WCu (Pm-3m) by DFT (PBEsol) → density of states within about 0.2 eV of the Fermi level 1.073 states/eV per atom, mean Fermi velocity 3.991 10⁵ m/s